Formula  Space group  Method  V/N [Å3/atom]
H2Cd2O3  P-3m1  PBEsol+D3(BJ)  11
BaLiSn  #194  vdW-DF-C09  31